{"compound": "MgVO₃", "space_group": "#63", "method": "PBEsol+SOC", "largest local spin magnetic moment μ_spin [Bohr magnetons]": 0.990, "magnitude of the largest atomic orbital magnetic moment [Bohr magnetons]": 0.013}
{"compound": "MgSc2Ni", "space_group": "P4/mmm", "method": "mBEEF", "formation energy per atom [eV per atom]": -0.29}
{"compound": "Ge₂Bi₂S₅", "space_group": "#8", "method": "r2SCAN meta-GGA", "hole effective mass (harmonic mean over directions) [m_e]": 0.609}
{"compound": "Ni4Cu5Ru3", "space_group": "P3m1", "method": "DFT (PBEsol)", "net spin moment [μB/atom]": 0.48}
{"compound": "Sr₂ScAgO₆", "space_group": "#225", "method": "GW (G₀W₀@r²SCAN)", "calculated band gap E_g [eV]": 2.00}
{"compound": "BaAg₂SnSe₂Te₂", "space_group": "#42", "method": "DFT-LDA", "calculated band gap E_g [eV]": 0.00}
{"compound": "Ag₂GeTe₃", "space_group": "#36", "system": "-1.5% biaxial strain parallel to (100)", "method": "SCAN0", "calculated band gap E_g [eV]": 1.42, "expt.": "unstrained Ag2GeTe3 (phase not stated): band gap = 0.25 eV (electrical)"}
{"compound": "MgCoAgIn", "space_group": "P-42m", "system": "on the lattice of MgIrAgIn", "method": "r2SCAN meta-GGA", "average nearest-neighbor distance [Å]": 2.772, "mean Co-site bond distance (CN = 12) [Å]": 2.896}
{"compound": "KBa₂O₆I", "space_group": "#148", "method": "GAM", "cell volume per atom [Å³/atom]": 17.0}
{"compound": "Pt₅Zn", "space_group": "#123", "method": "AM05", "density of states N(E) averaged over approximately E_F ± 0.2 eV [states/eV per atom]": 1.284}
{"compound": "CuCoRhF₆", "space_group": "#149", "system": "ferromagnetic alignment", "method": "LDA+U", "net spin moment [μB/atom]": 0.33}
{"compound": "ZnAg₂Mn₂O₆", "space_group": "#148", "method": "r2SCAN meta-GGA", "net spin moment [μB/atom]": 0.55}
{"compound": "Ta₃CrAl₂C₂", "space_group": "#156", "method": "AM05", "remark": "doubtful: it includes the strain energy of another functional's geometry", "formation energy per atom [eV per atom]": -0.45}
{"compound": "Ni₂Pd₈Ga", "space_group": "#12", "system": "ferromagnetic", "method": "DFT-LDA", "density of states N(E) averaged over approximately E_F ± 0.4 eV [states/eV per atom]": 1.338, "spin polarisation near the Fermi level [%]": -25.68}
{"compound": "Cs₂InCl₅", "space_group": "#123", "method": "rMGGAC", "calculated band gap E_g [eV]": 4.13}
{"compound": "InSeCl₇", "space_group": "#1", "method": "PBEsol+D3(BJ)", "calculated E_g^dir [eV]": 2.983}